DFT results

WC (space group P-6m2), free-standing 1.28 nm thick (0001) film, 9 atomic layers, both faces W-terminated, with 6.8 O atoms/nm² adsorbed in an ordered layer on the top face
functional: DFT-r2SCAN
height of O above the film's highest atom: 1.20 Å
shortest distance from adsorbed O to W: 2.04 Å